{"formula": "amorphous InGaZnO4 (cooled at 3 K/ps)", "case": "O atom (bonded to 2 In and 1 Zn; 3.63 Å from the defect) at an O vacancy (charge +2; the missing O was bonded to 1 Ga and 2 Zn; nearest metals Ga at 2.0 Å, Zn at 2.1 Å, Zn at 2.7 Å, Ga at 3.1 Å and Ga at 3.1 Å)", "xc": "DFT-r2SCAN", "remark": "not checked against measurements; a learned potential made the glass; the structure isn't a minimum in HSE06; includes a lasting rearrangement of the glass; without the cell's charged background, about 0.2 eV higher per unit of positive charge; with the core hole its sign may differ", "initial-state ΔBE(O 1s) vs. the O mean in the defect-free film [eV]": -0.41, "initial-state O 1s core-level binding energy shift relative to the same atom in the defect-free structure [eV]": -0.43}